Computed values

PBEsol gives the band of the Si-Cl stretch of Cl bonded to Si (one mode per cell) at the reacting site before the step Cl* + H* → HCl(g) (with one atom from each of two neighbouring top atoms that aren't dimerised (SiH-Cl and GeH-H); each site atom also has an outer H) on Si(001)-(2×1):H surface (termination intact outside the sites involved) (in-plane cell area of 2.4 nm²) (remark: not checked against measurements) an integrated IR absorption intensity per cell, polarised along the surface normal of 21 km/mol.
PBEsol gives the band of the bend of OH bonded to Si (mixed with the Si-O stretch of OH bonded to Si; motion of the slab's own bonds; the 3rd highest in wavenumber of 3 such; one mode per cell) at the reacting site after the step Hf-O-H* + ZnEt2 → Hf-O-ZnEt* + C2H6 (earlier: HfCl4 binds at O-H and loses Cl as HCl, then H2O replaces the grafted group's Cl with OH, releasing HCl (three times)) on (101)-oriented alpha-cristobalite SiO2 with 4.9 Q3 Si-OH surface sites per nm² (in-plane cell area of 1.6 nm²) (remark: not checked against measurements; another conformer than in r2SCAN+rVV10; the product may have lower forms) an integrated IR absorption intensity per cell, polarised along the surface normal of 67 km/mol.
rev-vdW-DF2 gives the band of the skeletal bend at N bonded to two C and two Ru (mixed with the antisymmetric Ru-N stretch of N bonded to two C and two Ru; skeletal bend at Ru bonded to N and 9 Ru; the lower in wavenumber of 2 such; one mode per cell) at the reacting site after the step Ti(NMe2)4 → Ti(NMe2)3* + NMe2* on bare Ru(0001) (1.0 nm² cell) (remark: not checked against measurements; the product may have lower forms) an integrated IR absorption intensity per cell, polarised along the surface normal of 0.1 km/mol.
r²SCAN+rVV10 gives the band of the symmetric C-H stretch of CH3 bonded to Si (2 modes per cell) at the reacting site before the step O-H* + O-SiMe2(NMe2)* → (O)2SiMe2* + HNMe2 (earlier: SiMe2(NMe2)2 binds at O-H and loses NMe2 as HNMe2) on InGaZnO4 (amorphous, surface OH: 6.9 nm⁻²) (in-plane cell area of 1.2 nm²) (remark: not checked against measurements; one small patch, and a learned potential made the glass) an integrated IR absorption intensity per cell, polarised along the surface normal of 2.4 km/mol.
rev-vdW-DF2 gives the band of the bend of CH bonded to two C and Hf (the 4th highest in wavenumber of 5 such; 5 modes per cell) at the reacting site after the step N-H* + Hf(MeCp)2Me(OMe) → N-Hf(MeCp)2(OMe)* + CH4 on NH2/NH-terminated β-Si3N4(0001) (6.0 NH2 nm⁻², 6.0 NH nm⁻²) (in-plane cell area of 1.5 nm²) (remark: not checked against measurements; the product may have lower forms) an integrated IR absorption intensity per cell, polarised along the surface normal of 43 km/mol.